Computed values

rhombohedral CaNbN2 [R-3m] by r²SCAN -> magnitude of the Nb quadrupole coupling constant 20.4 MHz, maximum niobium nuclear quadrupole resonance (NQR) frequency 3.40 MHz, Vzz at the N nucleus -0.63 ×10²¹ V/m², η of the EFG at N 0.00, magnitude of the N quadrupole coupling constant 0.309 MHz, maximum nitrogen nuclear quadrupole resonance (NQR) frequency 0.232 MHz
cubic MnNi2Zn [Fm-3m] by r²SCAN -> ΔHf -0.28 eV/atom
monoclinic Li(NH3)2Br [C2/c] by r2SCAN+rVV10 shifted to the HSE06 gap -> RI at 589 nm (along b) 1.56, refractive index at 589 nm for light polarized at 13° to a 1.58, refractive index n for 589 nm light polarised at 23° to the c axis 1.59
trigonal NiGeSbO6 [P-31c] by r2SCAN+U -> largest magnetic moment from the spin density integrated over an atomic sphere 1.77 μ_B, ΔE (lowest non-altermagnetic order minus lowest altermagnetic order) -107 meV per magnetic atom